DFT results

[r2SCAN] LaPdAu11 in C2/m: electric field gradient (EFG) V_zz at lanthanum nuclei = -1.90 ×10²¹ V/m², (V_xx − V_yy)/V_zz at the La site = 0.75, magnitude of the La quadrupole coupling constant = 9.44 MHz, highest La NQR frequency = 1.90 MHz, electric field gradient (EFG) V_zz at palladium nuclei = 6.35 ×10²¹ V/m², (V_xx − V_yy)/V_zz at the Pd site = 0.40
[r2SCAN] Mg2PdCu in P4/mmm: electric field gradient (EFG) V_zz at magnesium nuclei = -0.10 ×10²¹ V/m², (V_xx − V_yy)/V_zz at the Mg site = 0.00, magnitude of the Mg quadrupole coupling constant = 0.465 MHz, highest Mg NQR frequency = 0.139 MHz, electric field gradient (EFG) V_zz at palladium nuclei = 1.64 ×10²¹ V/m², (V_xx − V_yy)/V_zz at the Pd site = 0.00
[r2SCAN+rVV10] Tl2MgCl3F in Immm: electric field gradient (EFG) V_zz at thallium nuclei = -3.53 ×10²¹ V/m², (V_xx − V_yy)/V_zz at the Tl site = 0.05, electric field gradient (EFG) V_zz at magnesium nuclei = -3.05 ×10²¹ V/m², (V_xx − V_yy)/V_zz at the Mg site = 0.27, magnitude of the Mg quadrupole coupling constant = 14.7 MHz, highest Mg NQR frequency = 4.34 MHz
[r2SCAN] Ti2VCuN in P4/mmm: electric field gradient (EFG) V_zz at nitrogen nuclei = -0.50 ×10²¹ V/m², (V_xx − V_yy)/V_zz at the N site = 0.00, magnitude of the N quadrupole coupling constant = 0.248 MHz, highest N NQR frequency = 0.186 MHz